DFT results

## CsCl-type TiRu(110) surface, film thickness 12.9 Å
PET-OMat-S (machine-learned potential) results
surface energy: 2.52 J m⁻²

## LaIrP(110) surface [I4_1md, No. 109], film thickness 5.8 Å
PBE results
remark: doubtful: it includes the strain energy of another functional's geometry
surface energy: 1.03 J m⁻²

## ordered Hf0.5Ti0.5N(110) surface [P4/mmm, No. 123], film thickness 8.7 Å
PBEsol results
remark: doubtful: it includes the strain energy of another functional's geometry
surface energy: 1.59 J m⁻²

## hexagonal Rb3Sb(0001) surface, film thickness 11.1 Å
PET-OMAD-S (machine-learned potential) results
surface energy: 0.15 J m⁻²

## Cs2MgCdBr6(10-10) surface [P-3m1, No. 164], film thickness 19.7 Å
PBEsol results
surface energy: 0.09 J m⁻²

## Co3NiSi2(010) surface [P2_1/m, No. 11], film thickness 3.7 Å
LDA results
surface energy: 2.75 J m⁻²

## IrAl3(11-20) surface [P6_3/mmc, No. 194], film thickness 4.3 Å
LDA results
surface energy: 1.73 J m⁻²

## CuAl2-type FeSn2(101) surface, film thickness 8.1 Å
PBEsol results
remark: not the ground state
surface energy: 0.94 J m⁻²